Calculated properties

compound  symmetry  case  experiment  theory  remark  result
WAs₂  No. 12  (001) biaxial strain, ε = -1%  -  CHGNet 0.3.0 (machine-learned potential)  -  E_strain 1.240 meV per atom; average in-plane stress (σ_xx + σ_yy)/2 (tensile > 0) -1.112 GPa
ordered Si₀.₅Ge₀.₅  No. 186  -  -  DFT-LDA  -  mean atomic volume 20.6 A^3/atom
CdHgZn₂Te₄  No. 111  -  -  Stillinger-Weber (force field)  -  mean atomic volume 31.0 A^3/atom
Y2NiZnSi2  Pmm2  at 5 GPa  -  HSEsol  doubtful: the cell's symmetry or starting geometry may have kept it from a lower structure  mean atomic volume 17.7 A^3/atom
ZrTi₂Te₆  No. 162  -  -  rVV10  -  mean density of states in a window of roughly ±0.2 eV centred on E_F 0.494 states/eV per atom; Voigt–Reuss–Hill shear modulus 18.85 GPa; Young's modulus E in the Hill approximation 47.46 GPa; C11 72.04 GPa; C12 20.56 GPa; C13 17.66 GPa
BaPb₂Te₃  No. 164  same cell size and shape as BaSn₂Te₃  -  HSE06 hybrid DFT  -  average distance from each atom to its closest neighbor 3.276 Å; mean bond length between the Pb site and its 6 nearest neighbours 3.248 Å
Cs6Au2IBr3  C2  -  -  r2SCAN meta-GGA  -  mean atomic volume 50.4 A^3/atom
Cs₂SeF₂Br₄  No. 139  -  -  PET-MAD-S 1.6 (machine-learned potential)  -  mean atomic volume 32.8 A^3/atom
InMnVF₆  No. 149  -  -  LDA+U  -  m_h* (harmonic average over directions) 2.178 mₑ; largest single-site spin moment (m_max) 4.639 μ_B
wurtzite InN  No. 186  under uniaxial strain of -1.6% in the [11-20] direction  unstrained InN (P63mc): band gap = 0.7 eV (approximate)  vdW-DF2  -  calculated energy band gap 0.00 eV
SrMg₃Ge₂  No. 224  -  -  r2SCAN meta-GGA  -  Voigt–Reuss–Hill shear modulus 17.18 GPa; Young's modulus E in the Hill approximation 45.53 GPa; maximum zone-centre vibrational frequency of the computational cell 263.6 1/cm; alloy formation enthalpy from the Fm-3m parent compounds Mg₂Ge and Sr₂Ge 187.7 meV per atom; Hill-averaged Poisson ratio 0.325; speed of sound (longitudinal, polycrystalline) 4.528 km/s
Zr₂V₂SnGe  No. 74  -  -  PET-MAD-S 1.6 (machine-learned potential)  -  transverse sound velocity v_t of the polycrystalline aggregate 2.517 km/s; Debye temperature from elastic constants 318.6 K